First-principles data

ordered In₀.₅Sc₀.₅N in P4̄m2
functional: PET-MAD-S 1.6+D3(BJ) (machine-learned potential)
V/N: 15 Å³/atom

Cu₂GaMnTe₄ in I4̄, +1.6% isotropic strain within the (001) plane
functional: PBEsol
V/N: 27 Å³/atom